Formula & Space group & Case & Method & Remark & Result \\
\hline
Ba2CaSnTe4 & P2/m & neutral Sn vacancy, 32-atom cell, from the pure elements & optB88-vdW & doubtful: it includes the strain energy of another functional's geometry & E$_{form}$ 2.55 eV \\
ZrYP$_{2}$(10$\bar{1}$0) slab & #166 & 7.7 Å thick film & r2SCAN & - & surface energy σ 2.01 J/m² \\
CrBaS$_{2}$(001) slab & #129 & 9.0 Å thick film & r2SCAN+rVV10 & - & surface energy σ 0.50 J/m² \\
SrH4N2 & Fddd & Rb substituting for Sr, 1 in 4 & HSE06 & doubtful & M$_{tot}$ per cell 1 μ_B \\
AgIr$_{2}$LiO$_{6}$ & #146 & neutral iridium vacancy defect (Vac$_{\mathrm{Ir}}$) (site 1 of 2), 40-atom supercell, elemental reference states & r2SCAN-L & doubtful: it includes the strain energy of another functional's geometry & E$_{form}$ 2.00 eV \\
AlPrH$_{6}$(11$\bar{2}$0) slab & #166 & 15.7 Å thick film & HSE06 & - & electron affinity (EA) 3.10 eV \\
MnRbSe$_{2}$(100) slab & #119 & 3.9 Å thick film & PBEsol & - & D(E) averaged from about 0.2 eV below to about 0.2 eV above E$_{F}$ 0.270 states/eV per atom; DOS spin polarization near E$_{F}$ 99.96 %; maximum site-projected spin moment 3.481 μ_B \\
Cu$_{8}$Sb & #139 & - & r2SCAN & - & D(E) averaged from about 0.4 eV below to about 0.4 eV above E$_{F}$ 0.299 states/eV per atom \\
Pd5Ag & Cmmm & (010) surface, 5.9 Å film & rev-vdW-DF2 & doubtful & workfunction 5.17 eV \\
CaNi4Sn2 & I4/mcm & Fe substituting for Ni, 1 in 16 & r2SCAN+rVV10 & doubtful & M$_{tot}$ per cell 3.786 μ_B \\
MgLa2MnO6 & R-3 & - & SOGGA & - & maximum site-projected spin moment 2.661 μ_B \\
SnCuPd & #139 & - & HSE06 & - & D(E) averaged from about 0.4 eV below to about 0.4 eV above E$_{F}$ 0.285 states/eV per atom \\